DFT results

At the PBEsol on HSE06 geometries level, the Zn–Al complex (ZnGa–AlGa) in InGaZnO₄ (space group P2/m, No. 10) (Ga and Zn ordered in rows, charge 0, spin 1/2, about Cs symmetry, nucleus: Zn with 4 O at 1.94 to 1.99 Å, part of the defect, 2.54 Å from the atom with the most spin) (remark: the isotropic part lacks core polarization) shows an isotropic hyperfine coupling constant of ⁶⁷Zn of -11.6 MHz and a ⁶⁷Zn dipolar hyperfine coupling T (A∥ = a_iso + 2T) of 4.17 MHz.
According to PBEsol on HSE06 geometries, the C–Au complex (CSi–AuSi) in diamond cubic Si (space group Fd3̄m, No. 227) (charge -1, spin 1, about C3v symmetry, nucleus: Si with 4 Si at 2.36 Å, 6.22 Å from the atom with the most spin, mean of 3 alike) (remark: the isotropic part lacks core polarization) has an A_iso(²⁹Si) of -5.65 MHz and an axial component b of the ²⁹Si hyperfine tensor (A∥ = a + 2b) of -1.26 MHz.
At the r2SCAN + T-matrix and Boltzmann transport level, an Ag dopant on a Mg site (AgMg) in MgO (space group Fm3̄m, No. 225) (charge -1, no free-carrier scattering, 1e20 defects/cm³) (remark: this method missed its lab check on dopants that give free carriers; the defect's scattering is probably a little low) shows a lattice thermal conductivity κ_L at room temperature for a boundary mean free path of 20 nm of 16.7 W/m·K, a lattice thermal conductivity κ_L at room temperature for a boundary mean free path of 100 nm of 25.5 W/m·K and a lattice thermal conductivity κ_L at room temperature for a boundary mean free path of 1000 nm of 32.7 W/m·K.
According to ωB97M-V/C-PCM//B3LYP-D4, Ga-P bond breaking by OH⁻(aq) in GaP modeled as a Ga(OH)₂(H₂O)-PH₂ cluster (no further explicit waters, etchant at 1 mol/L, hydrolysis) (remark: this method missed its lab check; includes the metal's uptake of water; the metal may hold too few waters; with so few waters the separated reactants lie too high, so the etchant seems too reactive) has a reactant-complex free energy at 25 °C, referenced to the free reactants of -132.6 kJ/mol, a Gibbs energy of activation Δ‡G at 25 °C referenced to the separated reactants (Ga–O bond making, Ga–P bond breaking, hydrogen transfer) of -34.3 kJ/mol and a product-complex free energy at 25 °C, referenced to the free reactants of -137.8 kJ/mol.
At the r2SCAN level, the asymmetric 40.5° grain boundary (5 -14 3)/(-5 -13 6) (Σ23) in CsCl-type RhAl shows an area-normalised excess volume of 0.48 Å, a nearest-neighbor Al-Al distance (shortest) of 2.57 Å, a minimum Al-Rh internuclear distance of 2.41 Å and a nearest-neighbor Rh-Rh distance (shortest) of 2.54 Å.
At the HSE06 level, interstitial N in β-Si3N4 (space group P63/m) (charge 0, spin 1/2, about Cs symmetry, nucleus: N with 3 Si at 1.71 to 1.74 Å, 2.73 Å from the atom with the most spin, mean of 2 alike) shows a ¹⁴N HFC principal value A_ii (lowest in magnitude) of 4.41 MHz, a ¹⁴N principal hyperfine coupling constant (middle by magnitude) of 4.48 MHz, a largest-magnitude principal component of the nitrogen-14 hyperfine interaction of 6.72 MHz and a part of the ¹⁴N hyperfine constant a_iso due to core-electron spin polarization of -0.48 MHz.
At the rev-vdW-DF2 level, CCNH2 adsorbed on Ni/Si-terminated NiSi(111) shows an adsorbate net charge from Bader charge analysis of -1.80 e, a work function change upon adsorption at one adsorbate per 1.16 nm² of -0.63 eV and a highest adsorbate normal-mode frequency (harmonic approximation) of 3504 cm^-1.
According to ωB97M-V//ωB97X-D3(BJ), gaseous Nb(NEt2)2 (name: bis(diethylamido)niobium) has a Nb 4d weight in the hole orbital created by vertical ionization of 86 %, a N 2p weight in the hole orbital created by vertical ionization of 7 %, an ionized-orbital character not attributable to occupied free-atom shells (vertical ionization) of 4 % and a r_rms of the orbital vacated on vertical ionisation of 1.5 Å.
At the HSE06 ΔSCF level, a Si atom (bonded to 4 O at 1.58 to 1.63 Å; 2.1 Å into the amorphous SiO2 from the SiO2/Al2O3 interface nearest the channel's upper face) in a stack of Al2O3/SiO2 on Si(001) (remark: atoms' shifts narrowly missed their lab check; one small model of the interface; the frozen core made Si's shifts 12% too large in test molecules; includes this model's interface dipole) shows a Si 2p chemical shift from the average binding energy in the bulk-like region of the elemental Si of 3.77 eV.
According to rev-vdW-DF2, NH₃* + Br* → NH₂* + HBr* on Al₃Sc(111) (Al/Sc termination) (remark: not checked against measurements) has a surface reaction energy ΔE, each adsorbate in its own cell of 1.46 eV.
At the r2SCAN level, C at the Rh/β-Si₃N₄ coincidence phase boundary, (111) plane of Rh against (0001) plane of β-Si₃N₄ (one solute atom per 1.56 nm², matched at 25:3 surface cells, rotated by 30°, Si3N4 strained by 2% and 2%) (remark: this method missed its lab check; an idealized interface, with no sites tried inside the Si3N4; the host has moments that may be an artifact; includes a transfer of charge that parted faces wouldn't have) shows a change in ideal work of separation per segregant atom, Rice-Wang thermodynamic model, segregant on the Si₃N₄ fracture surface (negative if embrittling) of 1.30 eV and a change in ideal work of separation per unit area on solute segregation, solute remaining on the Si₃N₄ surface of 0.13 J m⁻².
According to harmonic transition-state theory on optB88-vdW//rev-vdW-DF2, WO₃(a) → WO₂(a) + O(a) on the W(110) facet (remark: the same calculation in rev-vdW-DF2 missed its lab check on barriers) has a lg(k_fwd/s⁻¹) at 200 °C of 6.6, a lg(k_fwd/s⁻¹) at 300 °C of 7.6, a lg(k_fwd/s⁻¹) at 400 °C of 8.3, a log10 of the reverse rate coefficient in s⁻¹ per surface site at 300 °C, for unit coverages of the reacting species of -0.8 and a log10 of the reactive sticking probability at 300 °C of 0.0.
At the LDA level, monoclinic HfO₂, space group P21/c, doped with barium (3.12% of cation sites) and containing 1.56% compensating oxygen vacancies (clamped to the polar phase's (001) plane at +1% biaxial strain, in its own lowest orientation, one quasi-random Hf31BaO63 cell) (remark: not checked against measurements) shows a relative energy (polar Pca2_1 film = 0) of -33.8 meV per formula unit.
At the r2SCAN+rVV10 level, H-covered Rh(111) at a coverage of 8.0 H atoms/nm², starting from the clean surface (0.75 nm² cell) (remark: its electronic state is in doubt; r2SCAN+rVV10's magnetism here may be an artefact) shows a mean Bader charge before modification of surface Rh bonded to 1 H of the added atoms of -0.05 e, a mean Bader charge of surface Rh bonded to 1 added H, after modification of 0.03 e, a starting mean length of the surviving Rh–Rh back bonds at surface Rh to which 1 added H will be bonded of 2.668 Å and an average length of the unbroken Rh–Rh back bonds after surface modification, for surface Rh atoms with 1 added H attached of 2.669 Å.
At the r2SCAN level, a Cl dopant on an O site (ClO) in argutite (GeO₂) shows a Bader charge of the Cl atom in charge state +1 of -0.57 e.
At the PBE0-D3(BJ) level, gaseous CoCp(C2Me2)(CO) (C2Me2: 2-butyne) shows a dipole moment of 1.68 D, an energy of the highest occupied molecular orbital of -5.77 eV, a computed frontier orbital energy gap of 5.29 eV, a ZPE of 472.2 kJ/mol, a S°(298 K) of 465 J/(mol K) and a harmonic frequency of the strongest IR band of 2091 cm^-1.
According to r2SCAN+rVV10, a vacuum-separated Hf₀.₅Zr₀.₅O₂ (110) slab containing 8 cation layers and constructed from the monoclinic structure (space group P21/c) (Hf and Zr in alternate planes, at +3% biaxial strain, bare) (remark: not checked against measurements; the k-mesh can miss a band edge) has a χ (bulk CBM, two-surface average) of 1.78 eV.
At the PBE0-D3(BJ)//ωB97X-D3(BJ) level, the gas-phase dissociative ionization e⁻ + MoMeCl4 → MoMeCl3 + Cl⁺ + 2 e⁻ (remark: not checked against measurements) shows a 0 K thermochemical threshold energy of 15.09 eV.
At the r2SCAN+rVV10 level, the etch step *AlF3 + HCl(g) → *AlF3-Cl + H (on 1 O) (HCl splitting its H-Cl bond) on fluorinated α-Al2O3(1-102), with 8.2 terminal F and 8.2 bridging F per nm² (1.22 nm² cell) (remark: not checked against measurements; a surface atom is also pulled from its site; other bonds change too; the product isn't quite the equation's; the surface is metastable, as it has a lower form) shows a product energy relative to the separated reactants of -1.30 eV.
According to RPBE//rev-vdW-DF2, SiIOC(CH₃)(CHC(CH₃)(O))* → acac* + SiI* on the Si-terminated (011) surface of MnP-type RhSi (b < a < c) (acac: acetylacetonate) has a reaction barrier measured from the adsorbed reactant of 1.06 eV.
According to r2SCAN+rVV10, wz-AlN:Zn,W with 6.25% Zn and 2.08% W as percentages of all cation sites (stress-free, one quasi-random Al44Zn3WN48 cell) (remark: not checked against measurements) has a lattice parameter a of 3.122 Å and a unit-cell parameter c of 4.993 Å.
According to harmonic transition-state theory on rev-vdW-DF2, the reaction Ni(acac)* → Ni* + acac* on Al/Ni-terminated NiAl(110) precovered with 12.8 Al per nm² (0.94 nm² cell, acac: acetylacetonate) (remark: this method missed its lab check on clean surfaces' barriers; an adsorbed state may be short-lived) has a lg(k_fwd/s⁻¹) at 200 °C of 11.9, a lg(k_fwd/s⁻¹) at 300 °C of 12.1 and a lg(k_fwd/s⁻¹) at 400 °C of 12.2.
At the RPBE ΔSCF on r2SCAN+rVV10 geometries level, a surface Ti atom (bonded to 6 Si, and to O of the adsorbate; 0.2 Å below the adsorbate-free surface's top heavy atom) beside reacted O2 (split into 2 × O (on Si and Ti)) on clean C54-TiSi₂(001) slab (coverage 0.64 per nm²) (remark: its lab check passed, but had no case like this; the thin slab distorts; the surface is metastable, as it has a lower form; its calibration, in a metal, may not carry over; other products may be lower) shows a Ti 2p3/2 core-electron binding energy (CEBE) from E_F on a scale anchored to one measured line of 453.60 eV.
At the r2SCAN with spin–orbit coupling level, safflorite (CoAs₂) (space group Pnnm, No. 58) (r2SCAN structure, axes c < a < b) shows a Sharvin conductance per unit area through the (001) plane of 0.522 ×10¹⁵ S/m², a Sharvin conductance per unit area through the (100) plane of 0.208 ×10¹⁵ S/m², a Sharvin conductance per unit area through the (010) plane of 0.219 ×10¹⁵ S/m², a Sharvin conductance per unit area through the (110) plane of 0.210 ×10¹⁵ S/m², a Sharvin conductance per unit area through the (101) plane of 0.453 ×10¹⁵ S/m² and a Sharvin conductance per unit area through the (011) plane of 0.462 ×10¹⁵ S/m².